Relaxed structures from a DFT study of these cases:
- interstitial Ar in PtAl2 (Fm-3m); Ar takes a site of Pt and pushes that atom out
- a neutral Al vacancy in PtAl2 (Fm-3m)
- Ar trapped at a vacancy of Al in PtAl2 (Fm-3m)
- a neutral Pt vacancy in PtAl2 (Fm-3m)
- Ar trapped at a vacancy of Pt in PtAl2 (Fm-3m)
- Ar migration by the interstitial mechanism in PtAl2 (Fm-3m); at rest Ar takes a site of Pt and pushes that atom out

They can include metastable forms, forms that only their symmetry keeps from distorting, and reference structures, such as a clean host or a free molecule. Many lattices were held, and may come from another functional. Learned potentials proposed many of the starting structures, and made any amorphous part.

A supercell (64 Al, 1 Ar and 32 Pt atoms), relaxed in r2SCAN:
97
Lattice="0 -11.8049 0 -11.8049 0 0 0 0 -11.8049" pbc="T T T"
Al -7.381 -7.386 -10.499
Al -10.368 -7.41 -10.363
Al -7.357 -4.399 -10.362
Al -10.442 -4.326 -10.435
Al -1.478 -1.484 -10.36
Al -10.343 -10.33 -10.337
Al -7.396 -10.313 -10.31
Al -4.418 -10.349 -10.341
Al -1.482 -10.328 -10.339
Al -4.454 -7.371 -10.31
Al -1.488 -7.384 -10.329
Al -4.437 -4.424 -10.338
Al -1.494 -4.414 -10.347
Al -10.352 -1.468 -10.347
Al -7.383 -1.474 -10.329
Al -4.44 -1.482 -10.339
Pt -9.073 -5.695 -9.068
Pt -0.021 -8.872 -8.862
Pt -2.928 -5.87 -8.892
Pt -5.895 -2.942 -8.862
Pt -0.036 -2.925 -8.852
Pt -8.896 -0.033 -8.891
Pt -2.926 -0.037 -8.886
Pt -5.803 -8.965 -8.831
Ar -7.602 -7.172 -7.584
Al -7.44 -10.48 -7.433
Al -4.326 -10.441 -7.419
Al -10.316 -10.311 -7.389
Al -1.474 -10.324 -7.378
Al -10.509 -7.382 -7.379
Al -1.512 -7.388 -7.373
Al -4.288 -7.327 -7.435
Al -4.454 -4.452 -7.39
Al -10.369 -4.399 -7.353
Al -1.488 -4.432 -7.379
Al -7.382 -4.261 -7.377
Al -10.335 -1.474 -7.378
Al -7.379 -1.451 -7.374
Al -4.444 -1.489 -7.379
Al -1.489 -1.473 -7.359
Pt -5.881 -11.765 -5.877
Pt -0.006 -11.794 -5.904
Al -5.903 -8.863 -5.897
Pt -3.005 -8.885 -5.877
Pt -0.021 -5.898 -5.89
Pt -2.973 -2.956 -5.905
Pt -8.868 -2.943 -5.891
Pt -8.838 -8.969 -5.792
Pt -5.802 -5.931 -5.796
Al -10.347 -10.351 -4.409
Al -1.483 -10.34 -4.42
Al -10.317 -7.371 -4.45
Al -1.474 -7.383 -4.438
Al -7.396 -4.451 -4.449
Al -10.343 -4.424 -4.431
Al -4.418 -4.421 -4.413
Al -1.48 -4.423 -4.433
Al -10.343 -1.483 -4.433
Al -7.384 -1.49 -4.439
Al -4.425 -1.48 -4.42
Al -1.481 -1.481 -4.448
Al -7.423 -10.445 -4.32
Al -4.34 -10.428 -4.335
Al -7.441 -7.326 -4.281
Al -4.325 -7.341 -4.32
Pt -5.883 -8.885 -3.001
Pt -0.006 -8.856 -2.967
Pt -5.91 -2.956 -2.967
Pt -0.02 -2.941 -2.958
Pt -8.897 -5.87 -2.922
Pt -2.925 -5.874 -2.919
Pt -8.891 -0.039 -2.918
Pt -2.913 -0.048 -2.908
Al -10.344 -10.329 -1.474
Al -7.384 -10.322 -1.469
Al -4.426 -10.341 -1.478
Al -1.481 -10.314 -1.475
Al -10.334 -7.383 -1.482
Al -7.378 -7.389 -1.506
Al -4.445 -7.383 -1.469
Al -1.489 -7.401 -1.483
Al -10.353 -4.414 -1.488
Al -7.384 -4.432 -1.482
Al -4.439 -4.423 -1.474
Al -1.478 -4.401 -1.472
Al -10.366 -1.484 -1.471
Al -7.365 -1.475 -1.482
Al -4.453 -1.481 -1.476
Al -1.466 -1.496 -1.46
Pt -5.91 -11.793 -0.002
Pt -0.021 -11.802 -0.014
Pt -8.867 -8.871 -0.014
Pt -2.974 -8.856 -0.002
Pt -5.895 -5.899 -0.015
Pt -0.036 -5.91 -0.03
Pt -8.857 -2.926 -0.029
Pt -2.964 -2.941 -0.015

A supercell (64 Al, 1 Ar and 32 Pt atoms), relaxed in r2SCAN:
97
Lattice="0 -11.8049 0 -11.8049 0 0 0 0 -11.8049" pbc="T T T"
Pt -0.003 -11.802 -11.803
Pt -8.822 -8.852 -11.801
Pt -0.003 -5.903 -11.803
Al -1.865 -10.697 -10.698
Al -1.865 -7.008 -10.698
Al -10.164 -10.513 -10.514
Al -10.165 -7.192 -10.515
Al -7.311 -10.377 -10.378
Al -7.311 -7.328 -10.377
Al -4.504 -10.306 -10.308
Al -4.505 -7.399 -10.308
Al -10.328 -4.404 -10.32
Al -7.391 -4.412 -10.329
Al -4.44 -4.401 -10.343
Al -1.458 -4.36 -10.299
Al -10.327 -1.496 -10.32
Al -7.39 -1.489 -10.329
Al -4.439 -1.499 -10.342
Al -1.458 -1.54 -10.299
Pt -8.821 -11.801 -8.854
Pt -9.008 -8.853 -8.854
Pt -5.977 -8.853 -8.853
Ar -0.596 -8.851 -8.87
Pt -8.822 -5.905 -8.854
Pt -3.008 -5.864 -8.854
Pt -11.765 -2.95 -8.853
Pt -5.921 -2.95 -8.853
Pt -3.007 -0.036 -8.854
Al -4.503 -10.308 -7.399
Al -4.503 -7.397 -7.399
Al -10.327 -4.405 -7.387
Al -7.391 -4.412 -7.378
Al -4.439 -4.402 -7.364
Al -1.458 -4.361 -7.408
Al -10.327 -1.495 -7.387
Al -7.391 -1.488 -7.377
Al -4.439 -1.498 -7.364
Al -1.458 -1.539 -7.408
Al -7.311 -10.377 -7.329
Al -7.311 -7.328 -7.329
Al -10.167 -10.511 -7.195
Al -10.166 -7.195 -7.195
Al -1.86 -10.691 -7.015
Al -1.861 -7.012 -7.016
Pt -0.003 -11.801 -5.906
Pt -8.821 -8.852 -5.905
Pt -3.007 -8.852 -5.866
Pt -5.901 -5.865 -5.866
Pt -0.003 -5.904 -5.905
Pt -8.848 -2.95 -5.889
Pt -2.957 -2.95 -5.876
Pt -5.9 -0.035 -5.866
Al -10.327 -10.319 -4.406
Al -7.391 -10.329 -4.412
Al -4.439 -10.342 -4.403
Al -1.458 -10.298 -4.362
Al -10.327 -7.386 -4.406
Al -7.39 -7.377 -4.412
Al -4.439 -7.364 -4.403
Al -1.458 -7.407 -4.362
Al -10.333 -4.429 -4.43
Al -7.391 -4.413 -4.414
Al -4.428 -4.407 -4.408
Al -1.46 -4.428 -4.428
Al -10.332 -1.471 -4.43
Al -7.391 -1.487 -4.414
Al -4.428 -1.494 -4.408
Al -1.46 -1.473 -4.429
Pt -11.765 -8.853 -2.952
Pt -5.921 -8.853 -2.951
Pt -8.848 -5.888 -2.951
Pt -2.958 -5.875 -2.951
Pt -11.795 -2.95 -2.952
Pt -5.918 -2.95 -2.951
Pt -8.848 -0.013 -2.951
Pt -2.957 -0.026 -2.951
Al -10.328 -10.319 -1.497
Al -7.391 -10.328 -1.489
Al -4.44 -10.343 -1.5
Al -1.458 -10.298 -1.542
Al -10.328 -7.386 -1.497
Al -7.391 -7.377 -1.489
Al -4.44 -7.363 -1.5
Al -1.457 -7.407 -1.541
Al -10.332 -4.429 -1.473
Al -7.39 -4.413 -1.488
Al -4.429 -4.407 -1.494
Al -1.461 -4.427 -1.475
Al -10.332 -1.472 -1.473
Al -7.391 -1.488 -1.488
Al -4.429 -1.494 -1.494
Al -1.461 -1.474 -1.474
Pt -3.008 -8.852 -0.039
Pt -5.901 -5.865 -0.036
Pt -8.848 -2.951 -0.013
Pt -2.958 -2.951 -0.026
Pt -5.901 -0.035 -0.036

A supercell (63 Al, 1 Ar and 32 Pt atoms), relaxed in r2SCAN:
96
Lattice="0 -11.8049 0 -11.8049 0 0 0 0 -11.8049" pbc="T T T"
Pt -5.916 -11.788 -11.788
Pt -2.968 -8.839 -11.787
Pt -11.787 -5.918 -11.789
Pt -8.836 -2.969 -11.787
Pt -11.685 -11.687 -11.686
Pt -3.069 -3.067 -11.689
Al -10.288 -10.288 -10.288
Al -7.375 -10.321 -10.32
Al -4.435 -10.321 -10.321
Al -1.507 -10.328 -10.327
Al -10.321 -7.376 -10.32
Al -7.377 -7.378 -10.333
Al -4.435 -7.38 -10.32
Al -1.475 -7.378 -10.332
Al -4.466 -4.466 -10.291
Al -10.32 -4.436 -10.322
Al -7.379 -4.437 -10.32
Al -1.443 -4.428 -10.33
Al -10.327 -1.509 -10.329
Al -7.378 -1.475 -10.332
Al -4.428 -1.443 -10.327
Al -1.476 -1.474 -10.206
Pt -2.948 -5.905 -8.851
Pt -5.906 -2.949 -8.85
Pt -2.969 -11.787 -8.837
Pt -5.914 -8.841 -8.841
Pt -0.003 -8.849 -8.847
Pt -8.84 -5.916 -8.841
Pt -11.788 -2.969 -8.84
Pt -8.849 -0.003 -8.849
Al -10.321 -10.321 -7.376
Al -7.378 -10.334 -7.378
Al -4.436 -10.32 -7.38
Al -1.475 -10.333 -7.377
Al -10.333 -7.378 -7.378
Al -7.378 -7.379 -7.378
Al -4.421 -7.378 -7.379
Al -1.478 -7.378 -7.378
Al -10.32 -4.436 -7.381
Al -7.377 -4.423 -7.379
Al -4.435 -4.436 -7.376
Al -1.475 -4.424 -7.379
Al -10.332 -1.477 -7.379
Al -7.377 -1.475 -7.379
Al -4.423 -1.477 -7.378
Al -1.475 -1.476 -7.379
Pt -11.787 -11.789 -5.916
Pt -2.949 -8.851 -5.905
Pt -8.841 -8.841 -5.916
Pt -5.915 -5.915 -5.916
Pt -0.003 -5.909 -5.908
Pt -2.967 -2.97 -5.918
Pt -8.847 -2.949 -5.909
Pt -5.906 -0.003 -5.907
Al -1.472 -1.48 -4.552
Al -4.465 -10.292 -4.464
Al -10.286 -4.47 -4.47
Al -10.32 -10.322 -4.435
Al -7.379 -10.32 -4.438
Al -1.443 -10.329 -4.428
Al -10.321 -7.381 -4.436
Al -7.378 -7.378 -4.423
Al -4.436 -7.377 -4.436
Al -1.474 -7.38 -4.424
Al -7.375 -4.436 -4.435
Al -4.434 -4.436 -4.435
Al -1.506 -4.431 -4.429
Al -7.377 -1.476 -4.424
Al -4.427 -1.507 -4.43
Al -10.324 -1.444 -4.429
Pt -3.067 -11.69 -3.063
Pt -11.681 -3.071 -3.071
Pt -8.835 -11.787 -2.97
Pt -11.787 -8.841 -2.968
Pt -2.968 -5.92 -2.97
Pt -5.915 -2.969 -2.968
Pt -5.907 -8.85 -2.949
Pt -8.849 -5.908 -2.949
Al -10.326 -10.329 -1.508
Al -7.377 -10.332 -1.475
Al -1.476 -10.208 -1.473
Al -10.332 -7.379 -1.476
Al -7.377 -7.379 -1.476
Al -4.423 -7.379 -1.476
Al -1.475 -7.38 -1.476
Al -1.475 -4.554 -1.478
Al -7.377 -4.424 -1.476
Al -4.428 -4.431 -1.508
Al -10.2 -1.475 -1.476
Al -7.376 -1.476 -1.476
Al -4.548 -1.476 -1.474
Ar -1.468 -1.482 -1.476
Al -4.428 -10.326 -1.443
Al -10.325 -4.429 -1.442
Pt -8.848 -8.848 -0.002
Pt -5.906 -5.908 -0.003

A supercell (64 Al, 1 Ar and 31 Pt atoms), relaxed in r2SCAN:
96
Lattice="0 -11.8049 0 -11.8049 0 0 0 0 -11.8049" pbc="T T T"
Al -7.332 -10.345 -10.347
Al -4.477 -10.344 -10.347
Al -7.379 -7.379 -10.33
Al -4.434 -7.379 -10.327
Al -10.344 -7.334 -10.347
Al -1.465 -7.331 -10.346
Al -10.343 -4.479 -10.347
Al -1.466 -4.481 -10.346
Al -7.379 -4.434 -10.328
Al -4.433 -4.432 -10.327
Al -7.332 -1.466 -10.348
Al -4.479 -1.467 -10.347
Al -10.034 -10.036 -10.039
Al -1.782 -10.027 -10.029
Al -10.028 -1.782 -10.034
Al -1.787 -1.79 -10.021
Pt -5.908 -8.839 -8.841
Pt 0 -8.84 -8.842
Pt -8.839 -5.908 -8.84
Pt -2.974 -5.907 -8.839
Pt -5.908 -2.972 -8.84
Pt -0.001 -2.974 -8.838
Pt -8.839 -0.003 -8.844
Pt -2.973 -0.003 -8.839
Al -7.38 -10.329 -7.382
Al -4.434 -10.327 -7.381
Al -10.328 -7.38 -7.381
Al -7.375 -7.375 -7.377
Al -4.439 -7.375 -7.376
Al -1.484 -7.381 -7.383
Al -10.326 -4.435 -7.38
Al -7.375 -4.438 -7.376
Al -4.439 -4.438 -7.376
Al -1.485 -4.433 -7.381
Al -7.38 -1.482 -7.381
Al -4.434 -1.485 -7.381
Al -10.344 -10.346 -7.336
Al -1.465 -10.344 -7.334
Al -10.345 -1.465 -7.335
Al -1.465 -1.466 -7.332
Pt -8.839 -8.84 -5.91
Pt -2.974 -8.839 -5.909
Pt -5.907 -5.907 -5.908
Pt -0.005 -5.907 -5.909
Pt -8.839 -2.973 -5.91
Pt -2.974 -2.974 -5.909
Pt -5.905 -0.003 -5.908
Pt -0.002 -0.002 -5.908
Al -10.345 -10.345 -4.481
Al -1.466 -10.344 -4.482
Al -10.344 -1.466 -4.482
Al -1.466 -1.466 -4.484
Al -7.379 -10.326 -4.436
Al -4.433 -10.326 -4.434
Al -10.326 -7.379 -4.437
Al -7.375 -7.376 -4.44
Al -4.439 -7.376 -4.44
Al -1.486 -7.38 -4.436
Al -10.326 -4.435 -4.437
Al -7.376 -4.438 -4.441
Al -4.439 -4.439 -4.441
Al -1.485 -4.434 -4.436
Al -7.379 -1.485 -4.436
Al -4.433 -1.484 -4.435
Pt -5.907 -8.839 -2.974
Pt -0.001 -8.836 -2.975
Pt -8.838 -5.907 -2.976
Pt -2.975 -5.907 -2.977
Pt -5.907 -2.974 -2.977
Pt 0 -2.975 -2.978
Pt -8.837 -0.003 -2.976
Pt -2.973 -0.002 -2.976
Al -10.03 -10.033 -1.785
Al -1.785 -10.021 -1.79
Al -10.025 -1.784 -1.787
Al -1.791 -1.795 -1.798
Al -7.332 -10.346 -1.468
Al -4.478 -10.345 -1.468
Al -7.379 -7.378 -1.484
Al -4.434 -7.378 -1.487
Al -10.344 -7.333 -1.467
Al -1.465 -7.33 -1.468
Al -10.344 -4.48 -1.469
Al -1.466 -4.482 -1.469
Al -7.378 -4.435 -1.487
Al -4.433 -4.433 -1.486
Al -7.331 -1.466 -1.468
Al -4.48 -1.467 -1.468
Pt -8.839 -8.841 -0.005
Pt -2.973 -8.835 -0.005
Pt -5.905 -5.905 -0.004
Pt -0.002 -5.905 -0.004
Pt -8.837 -2.974 -0.006
Pt -2.972 -2.973 -0.005
Pt -5.904 -0.003 -0.005
Ar -0.037 -0.03 -0.031
